r2SCAN meta-GGA run on Ta4NbS8 in P63/mmc (remark: metallic, and in good metals electrons carry most of the heat) finished: bulk over shear modulus = 1.41, longitudinal sound speed = 5.05 km/s, transverse sound speed = 3.05 km/s, mean sound speed = 3.37 km/s, Debye temperature = 378 K, minimum lattice thermal conductivity = 0.88 W/(m K)
r²SCAN+rVV10 run on C21H30AgF6Sb in R3 finished: mean Bader charge (Ag) = 0.53 e, mean Bader charge (C) = -0.03 e, mean Bader charge (Sb) = 3.39 e, mean Bader charge (H) = 0.04 e, mean Bader charge (F) = -0.73 e
r²SCAN+rVV10 run on Ba4SbAsO in Cmcm finished: electrons per atom (filled shells, As 4s) = 1.8, band centre from the valence band top (filled shells, As 4s) = -8.89 eV, electrons per atom (filled shells, As 4p) = 4.8, band centre from the valence band top (filled shells, As 4p) = -0.90 eV, electrons per atom (filled shells, O 2p) = 5.3, band centre from the valence band top (filled shells, O 2p) = -2.79 eV
HSE06 hybrid DFT run on CsZnAlF6 in Imma finished: theoretical band gap = 7.56 eV
r2SCAN meta-GGA run on Zr5Bi3S in P63/mcm finished: states at the Fermi level per eV per atom of its element (Zr 4d) = 0.70, states at the Fermi level per eV per atom of its element (Bi 6s) = 0.010, states at the Fermi level per eV per atom of its element (Bi 6p) = 0.080, states at the Fermi level per eV per atom of its element (S 3p) = 0.062
r2SCAN meta-GGA run on Ca2AgCoN2 in Pmmm finished: volume = 16.1 Å³/atom
r²SCAN+U run on SrIn2UBr8 in P-1 finished: formation energy = -1.51 eV/atom
r2SCAN meta-GGA run on Sc3PtO in Cmcm finished: permittivity at 633 nm (ε1) = -2.2, permittivity at 633 nm (ε2) = 14
r²SCAN+rVV10 run on CsK2Na3Br6 in C2/m finished: nearest neighbours (Na–Br) = 2.93 Å, nearest neighbours (K–Br) = 3.26 Å, nearest neighbours (Cs–Br) = 3.42 Å
r²SCAN+rVV10 run on CdSnGeBr6 in P-31c finished: volume = 30.8 Å³/atom
r2SCAN meta-GGA run on AcGaAlH in P3m1 finished: electron effective mass = 0.34 m_e
r2SCAN meta-GGA run on MnV2Te4 in C2/m finished: site moments (Mn) = 4.30 μB, site moments (V) = 2.23 μB
r2SCAN meta-GGA run on Ce6CdSi2S14 in P3 finished: electron effective mass = 28.00 m_e
r2SCAN meta-GGA run on praseodymium diphosphide (PrP2) in P21/c finished: nearest neighbours (P–P) = 2.21 Å, nearest neighbours (Pr–P) = 2.94 Å
r²SCAN+rVV10 run on Ba4TiAs4 in P42/nmc finished: energy above hull = 23 meV/atom, cohesive energy = 4.23 eV/atom, density = 4.89 g/cm³
r²SCAN+rVV10 run on Ba4PtAu in C2/c finished: states at Fermi level with spin-orbit coupling = 0.76 per eV per atom